DFT-PBEsol run on In2GaSc3S9 (indium gallium scandium sulfide), two-dimensional structure (remark: doubtful) finished: electron affinity = 5.36 eV
DFT-HSE06 run on SnGeTe2, two-dimensional structure, +1% biaxial strain in its plane (remark: doubtful) finished: electron affinity = 3.09 eV
DFT (LDA) run on CdI2 (cadmium iodide), two-dimensional structure finished: electron affinity = 4.06 eV
DFT-r2SCAN run on SnSe (tin selenide), two-dimensional structure, -1% biaxial strain in its plane (remark: doubtful: it relaxed to a cell whose proportions differ from the given one's by over 8%) finished: electron affinity = 3.27 eV